HSE06+D3 run on Na3SeF (space group Pm-3m) finished: ΔH_f = -1.9 eV per atom
r²SCAN+rVV10 run on rhombohedral Li2CaTeI2 (space group #160) finished: magnetic moment = 0.0 μB per atom
r2SCAN meta-GGA run on Na2Tl (space group Cmcm) finished: ΔH_f = -0.1 eV per atom
DD-r²SCANH run on β-cristobalite silicon dioxide (space group #122) finished: computed bandgap energy = 10.8 eV; vs observed: SiO2 (amorphous, fused silica): band gap 8.9 eV